optB86b-vdW on r²SCAN geometries predicts that Os diffusing by the vacancy mechanism in ditantalum carbide (Ta₂C) in P3̄m1 (on the Ta sublattice, in a pair with one Ta vacancy) (remark: not checked against measurements; activation energies built on it missed their lab check) has an E_m in the (001) plane of 3.15 eV, an upper limit on the migration energy for diffusion in all three dimensions of 3.68 eV and an E_saddle,max (solute hops) − E_min (solute–vacancy pair) of 3.02 eV.

GGA-PBEsol gives Ni migration by the vacancy mechanism in θ-TaN in P-6m2 (path: the lowest for long-range travel within one plane, on Ta's site, paired with a vacancy of Ta) (remark: not checked against measurements) a migration barrier of 2.95 eV.

r²SCAN predicts that Pd migration by the interstitial mechanism in cubic Y2O3 in Ia-3 (path: the lowest for long-range travel, charge +2) (remark: a change of spin could lower the barrier; not checked against measurements) has a migration barrier of 1.89 eV and a migration volume (positive if pressure raises the barrier) of 3.8 Å3.

optB86b-vdW on r²SCAN geometries predicts that Ta diffusing by the vacancy mechanism in osmium (Os) in P6₃/mmc (on the Os sublattice, in a pair with one Os vacancy) (remark: not checked against measurements) has an E_m in the (001) plane of 3.08 eV, an upper limit on the migration energy for diffusion in all three dimensions of 3.20 eV, an E_saddle,max (solute hops) − E_min (solute–vacancy pair) of 2.21 eV and a binding energy of the solute–vacancy pair (positive values mean binding) of 0.14 eV.

PBEsol on r²SCAN geometries gives vanadium diffusing interstitially in tantalum heminitride (Ta₂N) in P3̄1m (remark: not checked against measurements) an E_m in the (001) plane of 0.59 eV, an activation energy for migration in three dimensions of 0.78 eV and a highest saddle-point energy along the V diffusion path relative to bulk V of 7.21 eV.

r²SCAN gives diffusion of the pair of substitutional Ge and a vacancy on Al sites in bulk L12 Al3Sc (remark: not checked against measurements) a migration energy of 1.22 eV.

RPBE on r²SCAN geometries gives Be diffusing by the vacancy mechanism in elemental rhodium (Rh) in Fm3̄m (on the Rh sublattice, in a pair with one Rh vacancy) (remark: not checked against measurements) an activation energy for migration in three dimensions of 1.08 eV, an E_saddle,max (solute hops) − E_min (solute–vacancy pair) of 0.43 eV and a binding energy of the solute–vacancy pair (positive values mean binding) of 0.03 eV.

PBEsol on r²SCAN geometries predicts that Nb migration by the interstitial mechanism in Mo2C in Pbcn (axes a < c < b) (remark: not checked against measurements) has a migration energy along [201̄] of 1.42 eV, an activation energy for migration in three dimensions of 1.54 eV, a highest saddle-point energy along the Nb diffusion path relative to bulk Nb of 6.54 eV, an energy cost of the true interstitial over the most stable form, where it replaces a host atom on its site of 0.60 eV and a diffusion barrier between interstitial sites, excluding paths that rest on a host atom's site of 0.95 eV.

RPBE gives diffusion of the pair of substitutional P and a vacancy on Al sites along the Σ5 (310)[001] symmetric tilt grain boundary in CsCl-type IrAl (remark: not checked against measurements) a migration energy along [001] of 1.40 eV.

HSE predicts that Al migration by the interstitial mechanism in CaF2 in Fm-3m (path: the lowest for long-range travel, charge +1) (remark: not checked against measurements) has a migration barrier of 1.14 eV.

optB86b-vdW on r²SCAN geometries gives Ti diffusing by the vacancy mechanism in trimolybdenum silicide (Mo₃Si) in Pm3̄n (on the Mo sublattice, in a pair with one Mo vacancy) (remark: not checked against measurements; activation energies built on it missed their lab check) an activation energy for migration in three dimensions of 3.02 eV and an E_saddle,max (solute hops) − E_min (solute–vacancy pair) of 2.89 eV.

PBEsol on r²SCAN geometries predicts that Re diffusing by the vacancy mechanism in Al₃Ru₂ in I4/mmm (on the Ru sublattice, in a pair with one Ru vacancy) (remark: not checked against measurements; activation energies built on it missed their lab check) has an E_m in the (001) plane of 3.03 eV, an upper limit on the migration energy for diffusion in all three dimensions of 6.57 eV and an E_saddle,max (solute hops) − E_min (solute–vacancy pair) of 3.10 eV.

RPBE on r²SCAN geometries predicts that Ca diffusing by the vacancy mechanism in gold dialuminide (AuAl₂) in Fm3̄m (on the Al sublattice, in a pair with one Al vacancy) (remark: not checked against measurements; activation energies built on it missed their lab check) has an activation energy for migration in three dimensions of 1.12 eV and an E_saddle,max (solute hops) − E_min (solute–vacancy pair) of 1.12 eV.

r²SCAN gives Na diffusing by the vacancy mechanism in AlSc in Pm3̄m (on the Sc sublattice, in a pair with one Sc vacancy) (remark: not checked against measurements; the whole cell distorts, so it may depend on the cell's size; an upper bound; activation energies built on it missed their lab check) an activation energy for migration in three dimensions of 1.75 eV and an E_saddle,max (solute hops) − E_min (solute–vacancy pair) of 1.19 eV.

optB86b-vdW on r²SCAN geometries gives Ti migration by the interstitial mechanism in TaB2 in P6/mmm (remark: not checked against measurements) an E_m in the (001) plane of 1.70 eV, an activation energy for migration in three dimensions of 1.83 eV, a highest saddle-point energy along the Ti diffusion path relative to bulk Ti of 10.62 eV, an energy cost of the true interstitial over the most stable form, where it replaces a host atom on its site of 0.54 eV and a diffusion barrier between interstitial sites, excluding paths that rest on a host atom's site of 1.15 eV.

r²SCAN predicts that Ag migration by the vacancy mechanism in NiSi2 in Fm-3m (on Si's site, paired with a vacancy of Si) (remark: not checked against measurements; an upper bound; activation energies built on it missed their lab check) has an activation energy for migration in three dimensions of 1.32 eV and an E_saddle,max (solute hops) − E_min (solute–vacancy pair) of 1.15 eV.